Simulation summary

Crystal, Space group, Case, Theory, Remark, Result
Ni₂Si, Pnma, dilute solid solution of tantalum, r2SCAN, it replaces Si, dissolution energy at saturation 1.48 eV; volume difference relative to the pure host 7.4 Å³ per solute atom
1T-VS₂, -, dilute O_S, r²SCAN+rVV10, -, dissolution energy at saturation 0.49 eV; volume difference relative to the pure host -4.6 Å³ per solute atom
hexagonal Mn3Ge, P63/mmc, dilute La solute, r2SCAN, it replaces Mn, dissolution energy at saturation 4.51 eV; volume difference relative to the pure host 39.2 Å³ per solute atom
ScCo₃C, Pm-3m, dilute solid solution of aluminum, r2SCAN, it replaces Sc, dissolution energy at saturation 0.70 eV; volume difference relative to the pure host -6.0 Å³ per solute atom
Mo₂C, P-31m, dilute Ta_Mo, r2SCAN, -, dissolution energy at saturation 0.13 eV; volume difference relative to the pure host 1.9 Å³ per solute atom
delta1-MoN, -, dilute solid solution of iridium, r2SCAN, it replaces Mo, dissolution energy at saturation 3.46 eV; volume difference relative to the pure host 3.4 Å³ per solute atom
α-Ta2C, P-3m1, dilute O solute on C's site, r2SCAN, -, dissolution energy at saturation 1.03 eV; volume difference relative to the pure host -1.7 Å³ per solute atom
AlTi7N8, Fm-3m, dilute Ni solute, r2SCAN, it replaces Al, dissolution energy at saturation 0.41 eV; volume difference relative to the pure host 1.4 Å³ per solute atom; solute magnetic moment 1.5 Bohr magnetons
rock-salt PrAs, -, dilute solid solution of copper, r²SCAN+rVV10, it replaces As, dissolution energy at saturation 0.45 eV; volume difference relative to the pure host -1.7 Å³ per solute atom
α-SnO, P4/nmm, dilute Sb solute, r²SCAN+rVV10, it replaces Sn, dissolution energy at saturation 1.26 eV; volume difference relative to the pure host -5.3 Å³ per solute atom; vacancy–solute binding energy at the most strongly binding neighbor site 0.93 eV
monoclinic Cu₆Sn₅, -, dilute solid solution of strontium, r2SCAN, it replaces Sn, dissolution energy at saturation 1.79 eV; volume difference relative to the pure host 12.3 Å³ per solute atom
MnGaGe, P4/nmm, dilute solid solution of palladium, r2SCAN, it replaces Mn, dissolution energy at saturation 0.53 eV; volume difference relative to the pure host 0.6 Å³ per solute atom
SrIn₄, I4/mmm, dilute solid solution of aluminum, r2SCAN, it replaces In, dissolution energy at saturation 0.16 eV; volume difference relative to the pure host -9.6 Å³ per solute atom
tetragonal YC2, I4/mmm, dilute Ta solute on Y's site, r2SCAN, -, dissolution energy at saturation 3.29 eV; volume difference relative to the pure host -10.5 Å³ per solute atom; solute magnetic moment 0.2 Bohr magnetons
TbRhZn, Pnma, dilute solid solution of calcium, r2SCAN, it replaces Tb, dissolution energy at saturation 0.08 eV; volume difference relative to the pure host 0.9 Å³ per solute atom
Nb5Si3, P63/mcm, dilute B solute on Si's site, r2SCAN, -, dissolution energy at saturation 1.58 eV; volume difference relative to the pure host -6.2 Å³ per solute atom